Simulation summary

Crystal  Symmetry  System  Method  Result
Al4NAsBiSb  Pm  -  PET-OMAD-S (machine-learned potential)  B0 55 GPa
PtSnO₄  -  germanium at the tin position in a sheet, 16.7% Ge doping  r²SCAN  ionization potential 7.7 eV
In₄Pt₂Rh  C2/m, no. 12  -  HSE  volume per atom 21 Å3/atom
Al₆NiFe₅ (010) surface  Cmmm, no. 65  film 6.0 angstroms in thickness  PET-OMat-S (machine-learned potential)  specific surface energy 2.0 J m-2